r²SCAN+D3(BJ) run on BaPdIn(10-10) (space group P-62m), t_film = 20.1 Å finished: work function Φ = 2.00 eV
SG4 run on MgHgZnS3 (space group Imm2) finished: calculated min. direct gap = 1.176 eV
DFT (PBEsol) run on LiRhSe2(10-10) (space group P-3m1), t_film = 16.3 Å finished: specific surface energy = 0.84 J/m2
DFT (r2SCAN) run on Sr3ScTi2O9 (space group P-3m1), La substituting for Sr (site 2 of 2), 1 in 6 finished: substitution energy E_sub = -3.48 eV